Computed values

According to HSE06 + one-dimensional multiphonon theory, B on Si's site next to interstitial H in beta-Si3N4 (space group P63/m) (net spin 1 μB at charge -1 and 0 μB at charge -2, in a metastable form at charge -2) (remark: one charge is never the lowest (negative U); it has rearranged away from the named sites; the pair isn't bound at some charges; one vibration describes it poorly; depends on where the coupling is taken; such values missed their lab check badly, and real capture can be far faster) has a direct NMP electron capture cross section, 300 K, charge state -1 of 4.6e-20 cm², a direct NMP electron capture cross section, 150 K, charge state -1 of 5.7e-21 cm², a direct NMP electron capture cross section, 450 K, charge state -1 of 1.5e-19 cm², a direct multiphonon electron capture coefficient at 300 K for the defect in charge state -1 of 6.4e-13 cm³/s and an activation energy of the electron capture cross-section near 300 K, charge state -1 of 0.07 eV. At the harmonic transition-state theory on optB88-vdW//rev-vdW-DF2 level, AlH2(acac)* → AlH2* + acac* on RhAl(110) (Al/Rh termination) (acac: acetylacetonate) (remark: the same calculation in rev-vdW-DF2 missed its lab check on barriers; the barrier may be too low, as DFT didn't follow the whole path) shows a 200 °C forward rate constant, log10(k/s⁻¹) of -23.7, a 300 °C forward rate constant, log10(k/s⁻¹) of -17.2, a 400 °C forward rate constant, log10(k/s⁻¹) of -12.6, a base-10 logarithm of the per-site reverse rate constant in s⁻¹ at 300 °C and unit coverages of -3.2 and a log10 of the probability of reaction per surface impingement from the gas at 300 °C of -8.5. According to rev-vdW-DF2 with HSE06 band edges, a Sn-on-Ge substitution in alpha-quartz germanium dioxide (space group P3_121) (Δμ_i = 0 for all elements, relative to the elemental phases) (remark: not checked against measurements) has a formation energy with the Fermi level at midgap of 0.79 eV and a favored charge state for the Fermi level at the gap center of 0.00 e. According to optB88-vdW//rev-vdW-DF2, BH2OC(CH3)(CHC(CH3)(O))* → BHOC(CH3)(CHC(CH3)(O))* + H* on Ru(0001) (remark: not checked against measurements) has a ΔE_r (each adsorbed species calculated separately) of -0.11 eV. According to PBE0-D3(BJ), the gas-phase reaction La(tBu)3 → LaH(tBu)2 + Me2C=CH2 has an absolute value of the TS imaginary frequency of 355 cm-1, an interatomic distance between carbon and hydrogen in the transition state, for the bond that breaks of 1.968 Å, an interatomic distance between lanthanum and carbon in the transition state, for the bond that breaks of 2.663 Å and a length of the incipient La-H bond at the first-order saddle point of 2.149 Å. At the PBE0-D3(BJ)//ωB97X-D3(BJ) level, the gas-phase dissociative electron attachment e⁻ + WO(NMe2) → WO⁻ + NMe2 (remark: not checked against measurements) shows a thermodynamic threshold energy at 0 K of 2.65 eV. According to HSE06 on r2SCAN geometries, a Zn atom (neighbours O at 1.93, 2.03 and 2.05 Å; H at 1.69 Å; nearest metal Zn at 3.06 Å; 1.69 Å from the defect) at interstitial H (charge -1; as H on metal; nearest metals Zn at 1.7 Å, Zn at 1.8 Å, In at 3.1 Å, In at 3.4 Å and Zn at 3.7 Å) in low-density non-crystalline InGaZnO4 (mass density 5.24 g/cm³) (remark: such values missed their lab check; a learned potential made the glass; the structure isn't a minimum in HSE06; usually not the lowest form at this charge; includes a lasting rearrangement of the glass) has a zinc-67 quadrupolar coupling C_Q of -20.0 MHz and a η_Q of 0.57. According to HSE06 hybrid DFT, Hf3As2 (space group Pnma) (r2SCAN structure, axes b < c < a) has a ballistic conductance per unit area across the (111) plane of 0.220 ×10¹⁵ S/m². According to transition-state theory on rev-vdW-DF2//r2SCAN+rVV10, trimethylaluminium adsorbed on a full inhibitor layer of (dimethylamino)trimethylsilane (bound by SiMe3(NMe2) → SiC5H14N* + ½ H2; 2.0 per nm²) on bare W(110) surface (at a gas pressure of 10 Pa, in a 1.48 nm² simulation cell) (remark: not checked against measurements; with estimated vibrations) has a log10(equilibrium coverage) of the molecularly adsorbed species at 250 °C, as a fraction of sites and with reactions neglected of -8.3. At the ωB97M-V/C-PCM//B3LYP-D4 level, Nb–O bond cleavage in NbO(OH)2-ONbO(OH)2 (a cluster model of Nb2O5) by F⁻ in aqueous solution (1 M etchant, 3 more waters treated explicitly, bond from the metal to the incoming group forms first) (remark: this method missed its lab check; the metal has fewer neighbors than in many solids, so may react far more easily than its film; the metal may hold too few waters; ωB97M-V's barriers on metals are below measured ones; forms with a further bridge, which can be much lower, were left out) shows a ΔG‡(25 °C, largest rise from reactants or any earlier minimum) of 66.2 kJ mol⁻¹ and a log10 of the Eyring rate constant per bond (s⁻¹) at 25 °C and 1 M etchant of 1.2. At the PBE0-D3(BJ) level, the gas-phase reaction Ge(iBu)Cl3 → GeCl3 + iBu shows an enthalpy of bond dissociation at 298 K of 310.1 kJ mol⁻¹ and an entropy change of the reaction at 298 K and 1 bar of 194 J/(mol K). At the PBE0-D3(BJ)//ωB97X-D3(BJ) level, the gas-phase dissociation SiF2BrI → SiF2I + Br (remark: not checked against measurements) shows a bond dissociation energy at 0 K of 3.93 eV.